DFT results

Ag1 Cu8 in C2/m was studied in EAM (force field), where its ΔE (vs. P$\bar{3}$1m phase) equals -4.38 meV per atom.